Calculated properties

I41/amd BaCu2O2(001) on F-43m ZnSe(100)
functional: r2SCAN+rVV10 with HSE06 band edges
VBO (BaCu2O2 − ZnSe): -0.312 eV
CBO (BaCu2O2 − ZnSe): -0.0696 eV